Simulation summary

## La6NiBi2 [P-62m, hexagonal]
r²SCAN+rVV10 results
magnetic moment: 0.12 Bohr magnetons per atom

## Ti6CN5 [C2/m, monoclinic]
r²SCAN results
bulk modulus B0: 288 GPa

## CaAgSn2Se4 [P2/m, monoclinic]
r²SCAN+rVV10 results
centroid of the occupied Se 4p PDOS (EF = 0): -3.01 eV

## K2NaCu2Cl6 [C2/m, monoclinic]
r²SCAN+rVV10 results
Js: 0.041 T
spin polarization at the Fermi level: -100 %